Simulation summary

According to r²SCAN+rVV10, In₂SSe₂ monolayer, α-In₂Se₃ structure, sulfur-indium-selenium-indium-selenium from the bottom (relaxed from polar initial positions, fourfold metal on the lower side, sixfold on the upper) (remark: not checked against measurements; another form is lower than the polar one) has a thickness from atomic positions (z_max − z_min) of 6.64 angstrom, a z_X,mid − (z_M1 + z_M2)/2 of 0.402 angstrom, a 2D polarization P_z (+z upward, normal to the layers) of -11.27 pC/m and a change in electrostatic potential from the vacuum below to the vacuum above of -1.273 V.